Simulation summary

| crystal | space group | system | theory | remark | result | expt. |
|---|---|---|---|---|---|---|
| Hf<sub>8</sub>Tl<sub>3</sub>PbC<sub>4</sub> | R-3m, rhombohedral | - | DFT (r2SCAN) | - | formation energy -0.70 eV/atom | - |
| SnF<sub>3</sub> | C2/c, monoclinic | - | hybrid DFT (HSE06) | - | calculated least direct gap 4.99 eV; calculated band gap with spin-orbit coupling 4.98 eV | - |
| Li<sub>2</sub>Mg<sub>12</sub>ScAlO<sub>16</sub> | R-3m, rhombohedral | - | DFT (r2SCAN) | - | formation energy -2.99 eV/atom | - |
| InGe<sub>2</sub>SbTe<sub>6</sub> | R3, rhombohedral | - | r2SCAN+rVV10 | - | volume 32.1 Å³/atom | - |
| ZrN (zirconium nitride) | R-3m, rhombohedral | - | DFT (r2SCAN) | - | formation energy -1.92 eV/atom | ZrN (Fm-3m): formation enthalpy = -87 kcal/mol, or -1.89 eV/atom (298 K) |
| MgNbB<sub>4</sub> (011) | Pmmm, orthorhombic | - | DFT (r2SCAN) | - | work function 3.79 eV | - |
| GeSiB5 | C2/m | (31-2) surface | r2SCAN+rVV10 | - | surface energy 2.30 J/m2 | - |
| (SF<sub>3</sub>)(BF<sub>4</sub>) (trifluorosulfonium tetrafluoroborate) | R3m, rhombohedral | (11-20) surface plane | r2SCAN+rVV10 | - | surface energy 0.15 J/m2 | - |
| InS (indium monosulfide) | Pnma, orthorhombic | - | a fit to the RPA's screening (on r2SCAN's bands) | - | inverse range of the screening 1.20 Å⁻¹ | - |
| KNa<sub>4</sub>Ca<sub>4</sub>(AsO<sub>4</sub>)<sub>4</sub>F | P1, triclinic | - | DFT (r2SCAN) | - | volume 13.4 Å³/atom | - |
| Sc2Be4C5 | P-3m1 | no spin | DFT (r2SCAN) | - | formation energy -0.30 eV/atom | - |
| Ge<sub>2</sub>SeCl<sub>2</sub> | R3m, rhombohedral | - | r2SCAN+D4 | - | density 3.70 g/cm³; energy above competing phases 105 meV/atom | - |
| Cd<sub>2</sub>InSbS<sub>2</sub> (101) | Imm2, orthorhombic | - | DFT (r2SCAN) | - | surface energy 0.49 J/m2 | - |
| Cu9Cd3SnSb3S13 | R3c | - | DFT (r2SCAN) | - | lattice thermal conductivity along a at 300 K by the Boltzmann equation in r2SCAN 0.72 W/(m K); lattice thermal conductivity along b at 300 K by the Boltzmann equation in r2SCAN 0.72 W/(m K); lattice thermal conductivity along c at 300 K by the Boltzmann equation in r2SCAN 0.84 W/(m K); free path beyond which half of the heat is carried at 300 K by the Boltzmann equation in r2SCAN 43.4 nm; mean lattice thermal conductivity with one isotope of each element at 300 K by the Boltzmann equation in r2SCAN 0.76 W/(m K); share of the heat-carrying phonons' scattering that is by four-phonon collisions at 300 K by the Boltzmann equation in r2SCAN 14.4 % | - |
| LuSc<sub>5</sub>Au<sub>6</sub>Sb<sub>8</sub> | I-4, tetragonal | temperature: 600, bands: hse06, carriers: electrons, doping: 19 | perturbation theory (r2SCAN) | - | electronic permittivity, as AMSET was given it 27.1 | - |
| Zn3Ti4Mo3O20 | P2/c | - | r2SCANh | - | calculated band gap 3.62 eV | - |
| Pb<sub>2</sub>BiCu<sub>3</sub>O<sub>7</sub> (011) | Pmmm, orthorhombic | - | DFT (r2SCAN) | perhaps lowered by a distortion | surface energy 0.44 J/m2 | - |
| Ca<sub>4</sub>ZrN<sub>3</sub> | P2<sub>1</sub>/m, monoclinic | - | DFT (r2SCAN) | - | largest atomic moment 0.02 μB; magnetisation 0.03 T; size of the spin polarisation at Fermi level 4 % | - |
| NbW<sub>4</sub>Ge<sub>2</sub>Si<sub>8</sub> | I4/mmm, tetragonal | - | DFT (PBEsol) | - | shear modulus 176 GPa; Young's modulus 416 GPa | - |
| Ca2Ge3O8 | C2/m | temperature: 300 | DFT (r2SCAN) | - | lattice thermal conductivity along c at 300 K by the Boltzmann equation in r2SCAN 10.10 W/(m K) | - |
| Sc<sub>2</sub>Nb<sub>4</sub>Zn | I4/mmm, tetragonal | - | DFT (PBEsol) | - | formation energy -0.03 eV/atom | - |
| Pd<sub>6</sub>Zn<sub>7</sub> | Immm, orthorhombic | - | DFT (r2SCAN) | - | density 10.06 g/cm³; energy above competing phases 8 meV/atom; cohesive energy 3.24 eV/atom; states at Fermi level 0.25 per eV per atom | - |
| LuTiTaO<sub>6</sub> (011) | Pnc2, orthorhombic | - | DFT (r2SCAN) | - | surface energy 1.31 J/m2 | - |
| LaZnAlC<sub>2</sub> | P3m1, trigonal | temperature: 300 | Boltzmann equation in PET-MAD, on a structure that the potential relaxed and DFT didn't | - | share of the lattice thermal conductivity that is tunnelling between modes at 300 K by the Boltzmann equation in a learned potential 1.25 %; share of the heat-carrying phonons' scattering that is by four-phonon collisions at 300 K by the Boltzmann equation in a learned potential 4.3 %; free path beyond which half of the heat is carried at 300 K by the Boltzmann equation in a learned potential 56.9 nm; lattice thermal conductivity along a at 300 K by the Boltzmann equation in a learned potential 10.55 W/(m K); lattice thermal conductivity along b at 300 K by the Boltzmann equation in a learned potential 10.55 W/(m K); lattice thermal conductivity along c at 300 K by the Boltzmann equation in a learned potential 8.23 W/(m K) | - |